DFT results

Pt3In8Ga (Pm-3m), (111) surface, 3.7 Å film by GGA-PBEsol (remark: doubtful) -> density of states within about 0.2 eV of the Fermi level 0.600 states/eV per atom
ScNbC2 (P63/mmc, hexagonal), lanthanum substituting for scandium (LaSc), 1 of 8 replaced by r²SCAN (remark: doubtful) -> substitution energy 3.3 eV
Cd3Hg5Te8 (Cm, monoclinic), bismuth substituting for tellurium (BiTe) (site 6 of 8), 1 of 16 replaced by HSE (remark: doubtful: it includes the strain energy of another functional's geometry) -> substitution energy 1.7 eV
TlSe-type InGaTe2 (I4/mcm), (100) surface, 16.5 Å film by HISS -> ionization potential 5.5 eV
Ti2NbCo6Al3 (Pmm2, orthorhombic), tantalum substituting for titanium (TaTi) (next to 4 Al and 8 Co), 1 of 8 replaced by GGA-PBEsol -> density of states within about 0.4 eV of the Fermi level 0.782 states/eV per atom
LaZnC (C2/m, monoclinic), aluminum substituting for zinc (AlZn), 1 of 8 replaced by HSE -> density of states within about 0.4 eV of the Fermi level 0.530 states/eV per atom
Cu2HgSiS4 (I-42m), (100) surface, 10.8 Å film by GGA-PBEsol -> theoretical band gap 0.0 eV
Zr3RuO (Cmcm, orthorhombic), (110) facet, 12.6 Å thin film by HSE -> density of states within about 0.2 eV of the Fermi level 0.554 states/eV per atom
SrYBS4 (P21/m, monoclinic), neutral boron monovacancy (VB), 28-atom cell, μi = μi(pure element) by r²SCAN -> formation energy 3.7 eV
Ge3O4 (Pbam, orthorhombic), (010) facet, 8.4 Å thin film by r²SCAN -> theoretical smallest direct gap 2.261 eV
NiZn13 (C2/m, monoclinic), (100) facet, 10.4 Å thin film by HSE -> density of states within about 0.2 eV of the Fermi level 0.230 states/eV per atom
Sc4Ir3Ag (R-3m, rhombohedral), (11-20) facet, 6.8 Å thin film by r²SCAN -> surface energy 1.6 J/m2